* clean W(110) surface, reaction MoOCl4 → MoOCl3* + Cl* at a full inhibitor layer of butanethiol (bound by BuSH → C4H9* + S* + ½ H2; 2.7 per nm²), less one molecule per cell,, surface cell area 1.48 nm²: r2SCAN+rVV10 Bader charge of the reacting W atom at the transition state 0.46 e, Bader charge of the reacting Mo atom at the transition state 1.20 e, Bader charge of the reacting Cl atom at the transition state -0.63 e
* a-WO$_3$ with 4.1 OH/nm² (W native oxide model), reaction Hf(NMe2)4 → Hf(NMe2)3* + NMe2* (Hf(NMe2)4 = tetrakis(dimethylamido)hafnium), surface cell area 1.46 nm²: r2SCAN+rVV10 (remark: one patch of a glass that a learned potential made) Bader charge of the reacting W atom at the transition state 3.00 e, Bader charge of the reacting O atom at the transition state -1.11 e, Bader charge of the reacting Hf atom at the transition state 2.43 e, Bader charge of the reacting N atom at the transition state -1.19 e
* α-cristobalite SiO$_2$(101) with 4.9 Q3 silanols (single Si-OH) per nm², reaction O-WF5* + ZnEt2 → O-WEtF4* + ZnEtF (ligand swap with a co-reactant; following O-H* + WF6 → O-WF5* + HF; the grafted W is bonded to one O of the surface), 1.63 nm² supercell: r2SCAN+rVV10 Bader charge of the reacting W atom at the transition state 3.30 e, Bader charge of the reacting F atom at the transition state -0.68 e, Bader charge of the reacting Zn atom at the transition state 0.95 e, Bader charge of the reacting C atom at the transition state -0.39 e